{"formula": "CaTlTeI", "case": "Br substituting for I in a sheet, 1 in 9", "xc": "LDA", "remark": "doubtful: it includes the strain energy of another functional's geometry", "substitution energy [eV]": -0.51}
{"formula": "Cu2BiO4", "sg": "I41/a, no. 88", "xc": "SevenNet-0 (machine-learned potential)", "formation energy [eV/atom]": -0.87}
{"formula": "YMoN3", "sg": "C2/c, no. 15", "case": "(001) face, 5.8 Å film", "xc": "r²SCAN", "ionization energy [eV]": 5.40}
{"formula": "CrAu3", "sg": "I4/mmm", "xc": "PBEsol", "density of states within about 0.4 eV of the Fermi level [states/eV per atom]": 0.342, "largest spin moment on one atom [μB]": 3.607}
{"formula": "KInO2", "sg": "R-3m, no. 166", "case": "neutral Li at an interstitial site, 28-atom cell, from the pure elements", "xc": "optB86b-vdW", "remark": "doubtful: it includes the strain energy of another functional's geometry", "formation energy [eV]": 1.23}
{"formula": "In8Al2AsPSb8", "sg": "C222, no. 21", "xc": "MS-B86bl", "energy of mixing from In4AlPSb4 and In4AlAsSb4 in the I-4m2 structure [meV/atom]": -0.440}
{"formula": "Mg2Cd2S3Se", "sg": "P3m1, no. 156", "case": "In replacing Cd (next to 1 S and 3 Se), 1 in 8", "xc": "LDA", "remark": "doubtful", "substitution energy [eV]": 1.06}
{"formula": "Pd2NiSn4", "sg": "R-3m, no. 166", "case": "Ga replacing Sn (7-fold site), 1 in 16", "xc": "rev-vdW-DF2", "density of states within about 0.4 eV of the Fermi level [states/eV per atom]": 0.382}
{"formula": "FeSi2", "sg": "Cmce", "case": "Ir substituting for Fe (site 1 of 2), 1 in 8", "xc": "PBEsol", "lattice constant a [Å]": 9.878, "lattice constant b [Å]": 7.766, "lattice constant c [Å]": 7.822, "mean distance from the doped site to its 8 nearest neighbours [Å]": 2.439, "change in volume per atom [%]": 2.728}
{"formula": "AgCN4H4", "sg": "P-1, no. 2", "case": "Hg replacing Ag, 1 in 4", "xc": "LDA", "remark": "doubtful: it includes the strain energy of another functional's geometry", "substitution energy [eV]": 0.78}
{"formula": "Eu2CN2Cl2", "sg": "C2/m, no. 12", "case": "(100) face, 4.7 Å film", "xc": "HSE12", "calculated band gap [eV]": 3.19}
{"formula": "Hf3Zr2N5", "sg": "Cm", "case": "neutral Hf vacancy (site 2 of 3), 30-atom cell", "xc": "optB88-vdW", "density of states within about 0.4 eV of the Fermi level [states/eV per atom]": 0.315}